| Crystal | Space group | Case | Theory | Remark | Result | experiment |
|---|---|---|---|---|---|---|
| Ti2GaAl | Cmmm | - | DFT-LDA | - | electronic density of states near the Fermi level (within about 0.4 eV) 0.773 states/eV per atom | - |
| tetragonal WSi2 | I4/mmm | V substituting for W, 11.1% V | optB86b-vdW | - | electronic density of states near the Fermi level (within about 0.4 eV) 0.185 states/eV per atom | - |
| SnCdSb2 | R3m | Sc dopant on a Sn site, 1 in every 7 substituted | DFT (PBE) | - | electronic density of states near the Fermi level (within about 0.4 eV) 0.274 states/eV per atom | - |
| TiZr2N3 | P2/m | neutral interstitial C, supercell of 24 atoms | optB86b-vdW | - | electronic density of states near the Fermi level (within about 0.4 eV) 0.346 states/eV per atom | - |
| PbGe3 | P-4m2 | neutral Ge vacancy defect (next to 2 Ge and 2 Pb), supercell of 32 atoms | r2SCAN meta-GGA | - | electronic density of states near the Fermi level (within about 0.4 eV) 0.297 states/eV per atom | - |
| Ir3LaB2 | P6/mmm | neutral La vacancy defect, supercell of 36 atoms | DFT (PBEsol) | - | electronic density of states near the Fermi level (within about 0.4 eV) 0.371 states/eV per atom | - |
| Sr5Si2Se | P4/mmm | - | r²SCAN+rVV10 | - | electronic density of states near the Fermi level (within about 0.4 eV) 0.586 states/eV per atom | - |
| W2VN3 | R32 | - | r2SCAN meta-GGA | - | electronic density of states near the Fermi level (within about 0.4 eV) 0.496 states/eV per atom | - |
| Cu2LaSi2 | I4/mmm | As dopant on a Si site, 1 in every 10 substituted | PW91 | - | electronic density of states near the Fermi level (within about 0.4 eV) 0.240 states/eV per atom | - |
| SnSi4CGe4 | Cm | - | r²SCAN+rVV10 | - | electronic density of states near the Fermi level (within about 0.4 eV) 0.099 states/eV per atom | - |
| CuPt-type GaAs0.5Sb0.5 | - | - | DFT (PBEsol) | - | electronic density of states near the Fermi level (within about 0.4 eV) 0.043 states/eV per atom | - |
| iron tellurate (Fe2TeO6) | P4_2/mnm | - | DFT (PBE) | not the ground state | electronic density of states near the Fermi level (within about 0.4 eV) 0.485 states/eV per atom; spin polarization near the Fermi level -41.50 %; maximum local spin moment 2.430 Bohr magnetons | ordered moment 4.2 μB (tetragonal, for Fe, neutron diffraction) |
| Nb2SrBaO6 | P4/mmm | neutral O vacancy defect (4-fold site), supercell of 30 atoms | DFT (PBE) | - | electronic density of states near the Fermi level (within about 0.4 eV) 0.327 states/eV per atom | - |
| Pt3Ni5Si8 | Pm | Mn substituting for Ni (site 5 of 5), 1 in 10 | r2SCAN meta-GGA | - | electronic density of states near the Fermi level (within about 0.4 eV) 0.285 states/eV per atom | - |
| AlAuFeMn | F-43m | Co dopant on an Au site, 1 in every 8 substituted | r2SCAN meta-GGA | - | electronic density of states near the Fermi level (within about 0.4 eV) 0.522 states/eV per atom; spin polarization near the Fermi level 20.69 %; net magnetic moment of the simulation cell (spin only) 38.67 Bohr magnetons; maximum local spin moment 3.383 Bohr magnetons | - |
| TiWSi2 | Pmm2 | - | DFT (PBEsol) | - | electronic density of states near the Fermi level (within about 0.4 eV) 0.433 states/eV per atom | - |